{"formula": "PbSiGe6", "sg": "Amm2, No. 38", "case": "-1.6% uniaxial strain along [010]", "xc": "DFT-PBE", "remark": "doubtful: the k-mesh, or the interpolation on it, may be too coarse", "DOS near EF (about ±0.2 eV) [states/eV per atom]": 0.077}
{"formula": "Ga4N3As", "sg": "P3m1, No. 156", "case": "-1.5% uniaxial strain along [1-100]", "xc": "optB88-vdW", "DOS near EF (about ±0.2 eV) [states/eV per atom]": 0.128}
{"formula": "FeCo2MnNi4 intermetallic", "sg": "P-4m2, No. 115", "xc": "RPBE", "DOS near EF (about ±0.2 eV) [states/eV per atom]": 0.872, "spin polarization around the Fermi energy [%]": -49.28, "maximum local spin moment [μB]": 3.318}
{"formula": "Ti3Bi intermetallic", "sg": "P6_3/mmc, No. 194", "case": "-2% biaxial strain in the (0001) plane", "xc": "DFT-PBE", "DOS near EF (about ±0.2 eV) [states/eV per atom]": 1.569, "strain energy [meV atom⁻¹]": 9.393, "average of the two in-plane principal stresses (tension taken as positive) [GPa]": -4.114}